Calculated properties

Formula; Case; Theory; Remark; Adsorbed-product state energy with respect to the isolated reactants [eV]
Ru(0001) (clean surface); "reaction Ru(tmm)(CO)3 → C7H5O3Ru* + H* (by C-H scission; Ru(tmm)(CO)3 = tricarbonyl(trimethylenemethane)ruthenium) at a full inhibitor layer of butylphosphonic acid (bound by BuPO3H2 → PC4H10O3* + ½ H2; 5.7 per nm²), less one molecule per cell,, surface cell area 1.57 nm²"; r2SCAN+rVV10; "not checked against measurements; the reference layer relaxed to a lower form"; 0.81